Formula & Case & Method & Remark & Result \\
\hline
decomposition of surface-bound CH$_2$CHCHO to surface-bound CH$_2$CHCO and hydrogen adatom on Ru(0001) & - & rev-vdW-DF2 & this method missed its lab check & activation barrier from the adsorbed reactant 0.20 eV; energy of the transition state relative to the gas-phase reactant -2.23 eV \\
the reaction SiCl3I* → SiCl3* + I* on Ni/Si-terminated NiSi(111) & - & r2SCAN+rVV10//rev-vdW-DF2 & the same calculation in rev-vdW-DF2 missed its lab check & activation barrier from the adsorbed reactant 0.47 eV; energy of the transition state relative to the gas-phase reactant -0.14 eV \\
*AlCl2I → *AlCl2 + *I on the Al/Sc-terminated Al3Sc(111) facet & - & r2SCAN+rVV10//rev-vdW-DF2 & the same calculation in rev-vdW-DF2 missed its lab check & activation barrier from the adsorbed reactant 0.11 eV; energy of the transition state relative to the gas-phase reactant -2.13 eV \\
reaction Al(N(CH3)2)(CH3)* → Al(N(CH3)2)* + CH3* on W(110) & - & optB88-vdW//rev-vdW-DF2 & the same calculation in rev-vdW-DF2 missed its lab check & activation barrier from the adsorbed reactant 0.64 eV \\
formation of 2 SiH$_3$* from adsorbed Si$_2$H$_6$ on the Si-terminated (011) facet of PtSi (axis lengths c > a > b) & - & RPBE//rev-vdW-DF2 & the reactant is unbound in this method, so this means little & activation barrier from the adsorbed reactant 0.73 eV \\
elementary step cyclo[CH(CH$_3$)CH$_2$CH$_2$CH$_2$CH$_2$]* → cyclo[C(CH$_3$)CH$_2$CH$_2$CH$_2$CH$_2$]* + H* on the Rh(211) surface & - & RPBE//rev-vdW-DF2 & the reactant is unbound in this method, so this means little & activation barrier from the adsorbed reactant 0.67 eV \\
Mo(NH)Br$_3$* → MoBr$_3$* + NH* on the Mo/N-terminated β-Mo$_2$N(001) surface & - & r2SCAN+rVV10//rev-vdW-DF2 & the same calculation in rev-vdW-DF2 missed its lab check; the program warned about an electronic state; a reactant or product has no intact minimum & activation barrier from the adsorbed reactant 1.06 eV \\
the reaction SiH* → H* + Si* on Mo(110) precovered with 6.2 Br per nm² & 1.12 nm² cell & r2SCAN+rVV10//rev-vdW-DF2 & the same calculation in rev-vdW-DF2 missed its lab check on clean surfaces' barriers & activation barrier from the adsorbed reactant 0.56 eV; reverse activation barrier from the separately adsorbed products 0.67 eV; energy of the transition state less that on the clean surface, both relative to the gas 0.66 eV \\
reaction Cu(cod)* → Cu(cyclo[CCH2CH2CHCHCH2CH2CH])* + H* on Al-terminated θ-CuAl2(001) & cod: 1,5-cyclooctadiene & r2SCAN+rVV10//rev-vdW-DF2 & the same calculation in rev-vdW-DF2 missed its lab check & activation barrier from the adsorbed reactant 1.20 eV \\
decomposition of surface-bound CH$_3$CHOH to surface-bound CH$_3$CHO and hydrogen adatom on Ir(111) & - & r2SCAN+rVV10//rev-vdW-DF2 & the same calculation in rev-vdW-DF2 missed its lab check & activation barrier from the adsorbed reactant 0.77 eV \\
the reaction Mo(N(CH3)2)* → Mo* + N(CH3)2* on Si-terminated tetragonal MoSi2(112) & - & r2SCAN+rVV10//rev-vdW-DF2 & the same calculation in rev-vdW-DF2 missed its lab check; the saddle has no imaginary mode on a rigid slab; the barrier may be too low, as DFT didn't follow the whole path & activation barrier from the adsorbed reactant 1.13 eV \\
the reaction SiCH3* → CH3* + Si* on Si-terminated TaSi2(10-12) & - & rev-vdW-DF2 & this method missed its lab check & activation barrier from the adsorbed reactant 1.60 eV \\
reaction CCCCC* → CCC* + C2* on Si-terminated MnP-type RhSi(011) (axes b < a < c) & - & r2SCAN+rVV10//rev-vdW-DF2 & the same calculation in rev-vdW-DF2 missed its lab check; a much lower path may exist & activation barrier from the adsorbed reactant 2.08 eV \\
reaction HBr* → Br* + H* on N-terminated ε-TaN(10-11) & - & rev-vdW-DF2 & this method missed its lab check; the saddle is mainly another motion than the bond's breaking & activation barrier from the adsorbed reactant 0.13 eV; energy of the transition state relative to the gas-phase reactant -0.72 eV \\
the reaction SiCl2N(CH3)2* → SiClN(CH3)2* + Cl* on Si-terminated C54-TiSi2(111) & - & RPBE//rev-vdW-DF2 & - & activation barrier from the adsorbed reactant 0.68 eV \\
the reaction Ti(CH3NCH2)(N(CH3)2)Cl2* → Ti(N(CH3)2)Cl2* + CH3NCH2* on Al-terminated γ-TiAl(110) & - & rev-vdW-DF2 & this method missed its lab check & activation barrier from the adsorbed reactant 0.63 eV \\
the reaction Al(N(CH3)2)2(iPr-amd)* → Al(N(CH3)2)2* + iPr-amd* on Al/Ni-terminated NiAl(110) & iPr-amd: N,N'-diisopropylacetamidinate & rev-vdW-DF2 & this method missed its lab check; the barrier may be too low, as DFT didn't follow the whole path & activation barrier from the adsorbed reactant 0.62 eV; energy of the transition state relative to the gas-phase reactant -1.37 eV \\
decomposition of adsorbed C$_2$H$_5$ to adsorbed CH$_3$ and adsorbed CH$_2$ on N/Ti-terminated TiN(100) & - & r2SCAN+rVV10//rev-vdW-DF2 & the same calculation in rev-vdW-DF2 missed its lab check & activation barrier from the adsorbed reactant 2.61 eV \\
the reaction CH2CHC* → CH2* + CHC* on Co/Si-terminated CoSi(100) precovered with 15.4 Si per nm² & 1.17 nm² cell & optB88-vdW//rev-vdW-DF2 & the same calculation in rev-vdW-DF2 missed its lab check on clean surfaces' barriers; the barrier may be too high, as the path starts above the reactants' lowest state & activation barrier from the adsorbed reactant 2.60 eV; energy of the transition state less that on the clean surface, both relative to the gas 0.67 eV \\
reaction (Cp)* → cyclo[CCHCHCHCH]* + H* on Ru/Si-terminated CsCl-type RuSi(110) & - & r2SCAN+rVV10//rev-vdW-DF2 & the same calculation in rev-vdW-DF2 missed its lab check; the barrier may be too low, as DFT didn't follow the whole path & activation barrier from the adsorbed reactant 1.17 eV \\
loss of one H atom from adsorbed CH$_2$CCCCH$_2$ to the Co/Si-terminated CoSi$_2$(110) surface, leaving CH$_2$CCCCH* and H* & - & r2SCAN+rVV10//rev-vdW-DF2 & the same calculation in rev-vdW-DF2 missed its lab check & activation barrier from the adsorbed reactant 0.55 eV; energy of the transition state relative to the gas-phase reactant -3.17 eV \\
the reaction CH2N* → CH2* + N* on Si-terminated Mo5Si3(110) & - & optB88-vdW//rev-vdW-DF2 & the same calculation in rev-vdW-DF2 missed its lab check & activation barrier from the adsorbed reactant 1.44 eV \\
surface decomposition of H$_2$O* to OH* + H* on the Al termination of Al$_3$Ti(110) & - & rev-vdW-DF2 & this method missed its lab check & activation barrier from the adsorbed reactant 0.56 eV; energy of the transition state relative to the gas-phase reactant 0.05 eV \\
dissociation of adsorbed 1,3-cyclohexadiene into adsorbed cyclo[CCHCH$_2$CH$_2$CHCH] and adsorbed H on Co(0001) & chd: 1,3-cyclohexadiene & r2SCAN+rVV10//rev-vdW-DF2 & the same calculation in rev-vdW-DF2 missed its lab check & activation barrier from the adsorbed reactant 0.76 eV; energy of the transition state relative to the gas-phase reactant -1.13 eV \\
scission of surface-bound CH$_2$N(CH$_2$)NH$_2$ into surface-bound CH$_2$NCH$_2$ and NH$_2$ on Cu(111) & - & r2SCAN+rVV10//rev-vdW-DF2 & the same calculation in rev-vdW-DF2 missed its lab check & activation barrier from the adsorbed reactant 0.90 eV \\
the reaction SiHI2* → SiHI* + I* on Si-terminated ZrSi2(021) (axes c < a < b) & - & r2SCAN+rVV10//rev-vdW-DF2 & the same calculation in rev-vdW-DF2 missed its lab check & activation barrier from the adsorbed reactant 0.07 eV \\
fragmentation of surface-bound OH into adsorbed H and O atoms on the Ni-terminated (100) facet of δ-Ni$_2$Si (Miller indices for b < a < c) & - & RPBE//rev-vdW-DF2 & - & activation barrier from the adsorbed reactant 1.28 eV \\
bond cleavage in I2* to give 2 I* at the tetragonal WSi$_2$(112) surface terminated by Si atoms & - & optB88-vdW//rev-vdW-DF2 & the same calculation in rev-vdW-DF2 missed its lab check; the saddle is mainly another motion than the bond's breaking & activation barrier from the adsorbed reactant 0.02 eV; energy of the transition state relative to the gas-phase reactant -1.25 eV \\
the reaction SiHCl2* → SiCl2* + H* on Si-terminated Mo3Si(110) & - & rev-vdW-DF2 & this method missed its lab check & activation barrier from the adsorbed reactant 0.40 eV \\
decomposition of adsorbed CH$_2$NH$_2$ to adsorbed CH$_2$ and adsorbed NH$_2$ on Al/Ir-terminated IrAl(110) & - & r2SCAN+rVV10//rev-vdW-DF2 & the same calculation in rev-vdW-DF2 missed its lab check & activation barrier from the adsorbed reactant 1.08 eV \\
decomposition of adsorbed SiH$_2$N(C(CH$_3$)(NCH$_3$))(CH$_3$) to adsorbed SiHN(C(CH$_3$)(NCH$_3$))(CH$_3$) and an adsorbed hydrogen atom on the silicon-terminated (111) surface of NiSi$_2$ & - & optB88-vdW//rev-vdW-DF2 & the same calculation in rev-vdW-DF2 missed its lab check & activation barrier from the adsorbed reactant 0.63 eV \\
surface reaction SiCl$_2$OC(CH$_3$)(CHC(CH$_3$)(O))(ads) → acac(ads) + SiCl$_2$(ads) on IrSi(011) with Si termination (lattice parameters b < a < c) & acac: acetylacetonate & rev-vdW-DF2 & this method missed its lab check & activation barrier from the adsorbed reactant 0.78 eV \\